Calculated properties

r2SCAN on HSE06 geometries gives the Sb_Si-Au_Si complex in diamond cubic Si (charge 0, spin 1, about C3v symmetry, nucleus: Au with 3 Si at 2.39 to 2.40 Å and 1 Sb at 2.62 Å, part of the defect and with the most spin) (remark: transition-metal guests' couplings missed their lab check; the ground state is unsure; the orbital term is left out, and may be large) an isotropic hyperfine parameter a for ¹⁹⁷Au of -50.6 MHz and a b(¹⁹⁷Au) (A∥ = A_iso + 2b) of -10.3 MHz.